Computed values

cubic double perovskite Ba₂BiTaO₆, under uniaxial strain of -1.5% in the [001] direction
functional: DFT (PBE)
atomic volume: 16 Å3/atom

CoAl2O4 (space group Fd-3m), -1.2% uniaxial strain along [110]
functional: DFT-LDA
atomic volume: 9 Å3/atom